Simulation summary

Q: What does binary-encounter-Bethe (BEB) theory on Hartree-Fock orbitals with an ωB97M-V threshold give for gaseous SiH2(SiMe3) (name: dihydrido(trimethylsilyl)silicon) (remark: not checked against measurements)?
A: The maximum total EI cross section is 16.4 Å² and the electron ionization (EI) cross-section peak energy is 66 eV.

Task: estimate the binary-encounter-Bethe (BEB) theory on Hartree-Fock orbitals with an ωB97M-V threshold result for gaseous Hf(O)H (name: hydridooxohafnium) (remark: not checked against measurements; Hartree-Fock's electronic state may differ from DFT's).
Answer: maximum total EI cross section 6.76 Å² and electron ionization (EI) cross-section peak energy 68 eV

Task: estimate the binary-encounter-Bethe (BEB) theory on Hartree-Fock orbitals with an ωB97M-V threshold result for gaseous MoCl(OEt) (name: chloro(ethoxo)molybdenum) (remark: not checked against measurements; Hartree-Fock's electronic state may differ from DFT's).
Answer: maximum total EI cross section 14.7 Å² and electron ionization (EI) cross-section peak energy 76 eV

Task: estimate the binary-encounter-Bethe (BEB) theory on Hartree-Fock orbitals with an ωB97M-V threshold result for gaseous PMe3 (name: trimethylphosphine) (remark: not checked against measurements).
Answer: maximum total EI cross section 12.6 Å² and electron ionization (EI) cross-section peak energy 69 eV